First-principles data

When intermetallic MgRuPdIn (F-43m) is calculated with AM05, the D(E) averaged from about 0.2 eV below to about 0.2 eV above EF is 0.425 states/eV per atom and the average electron speed at the Fermi level is 5.462 10⁵ m/s.